Simulation summary

| Compound | Symmetry | Case | Theory | Computed electronic band gap [eV] |
|---|---|---|---|---|
| monoclinic Ba8NBi4F | C2/m | uniaxial strain ε = +0.5% along [001] | DFT (LDA) | 0.24 |
| tetragonal HfSnO4 | P-4m2 | - | DFT (r2SCAN) | 2.56 |
| Li3Al2Bi2 | C2/m | +2% biaxial strain in the (010) plane, other dimensions held | DFT (PBE) | 0.00 |
| TiTaSnS6 | P3m1 | at 4 GPa | DFT (PBE) | 0.00 |